Compound & Symmetry & Method & Remark & Formation energy [eV/atom] & experiment \\
\hline
orthorhombic TiGeSi & Cmmm & DFT-HSE06 & - & -0.3 & - \\
α-PtO$_2$ & P-3m1 & RPA@r²SCAN & - & -0.5 & PtO2 (phase not stated): formation enthalpy = -133.3 kJ/mol, or -0.4605 eV/atom \\
hexagonal Ru$_4$SnN$_2$O & P-6m2 & OFR2 & - & 0.2 & - \\
Au5Pd & P4/mmm & DFT-r2SCAN & - & 0.0 & - \\
Pb3CdSn2Te6 & Amm2 & rev-vdW-DF2 & - & -0.4 & - \\
In3Ga3NAs5 & Pmm2 & DFT-r2SCAN & - & -0.3 & - \\
ZrCu2Zn & Fm-3m & DFT-PBEsol & - & -0.2 & - \\
SrNiP & P-6m2 & DFT-r2SCAN & - & -1.0 & - \\
cubic HfZrMoRh & F-43m & DFT-PBEsol & - & -0.5 & - \\
Sn4SSe2Te & C2/m & r²SCAN+SOC & - & -0.3 & - \\
rhombohedral In$_2$GeS & R-3m & DFT-r2SCAN & - & -0.2 & - \\
tetragonal ordered K$_2$S$_{0.5}$Se$_{0.5}$ & P4/mmm & DFT-r2SCAN & - & -1.3 & - \\
BaPt2Zn2 & I4/mmm & r²SCAN+SOC & - & -0.7 & - \\
monoclinic Ba$_2$SrCaSe$_4$ & P2/m & AM05 & - & -2.0 & - \\
monoclinic Al$_3$GaGeO$_8$ & Cm & DFT-PBEsol & - & -2.5 & - \\
Y4InAl & P-6m2 & DFT-r2SCAN & - & -0.4 & - \\
tetragonal V$_4$WC$_4$ & I4/m & PET-OMAD-S (machine-learned potential) & - & -0.5 & - \\
InAl4As3Bi2 & Imm2 & DFT-r2SCAN & - & -0.3 & - \\
monoclinic YSc$_3$Ga$_2$N$_6$ & P2/m & r²SCAN+SOC & - & -1.4 & - \\
monoclinic KNa$_3$N$_4$Cl$_2$ & Cm & DFT (LDA) & - & -1.0 & - \\
orthorhombic Rb$_3$TaSe$_2$Po$_2$ & Fmm2 & DFT-PBEsol & - & -0.8 & - \\
monoclinic Bi$_7$AsS$_{12}$ & Pm & vdW-DF-cx & doubtful: it includes the strain energy of another functional's geometry & -0.4 & - \\
tetragonal Ba$_2$ZnAl & P4/mmm & PET-OMat-S (machine-learned potential) & - & -0.1 & - \\
tetragonal BaAuCd$_3$ & I4mm & DFT-r2SCAN & - & -0.4 & - \\
hexagonal Cu$_3$As & P6$_3$22 & DFT (LDA) & - & 0.2 & Cu3As (phase not stated): formation enthalpy = -11.7 kJ/mol (298 K) \\
Mg2AgGaTe4 & I-42m & DFT-PBEsol & - & -0.5 & - \\
monoclinic RbVOBr$_2$Cl$_2$ & C2 & SOGGA & - & -1.5 & - \\
YScHf & I4mm & rVV10 & doubtful: it includes the strain energy of another functional's geometry & 0.1 & - \\
cubic ZrRuTe & F-43m & DFT-r2SCAN & - & -0.8 & - \\
hexagonal WVS2Se2 & No. 187 & MS-PBEl & doubtful: it includes the strain energy of another functional's geometry & -0.7 & - \\
VSiGe & P3212 & optB88-vdW & doubtful: it includes the strain energy of another functional's geometry & -0.2 & - \\
monoclinic CsNa$_2$Sc$_3$Se$_6$ & Cm & LAK & doubtful: it includes the strain energy of another functional's geometry & -1.7 & - \\